rev-vdW-DF2 predicts that O₂ adsorbed on the Ru(0001) surface precovered with 9.8 × 10^14 O atoms/cm² (1.02 nm² cell) has a shortest O-Ru distance (adsorbate O, surface Ru) of 1.98 Å and an O–O bond length in the adsorbate of 1.44 Å.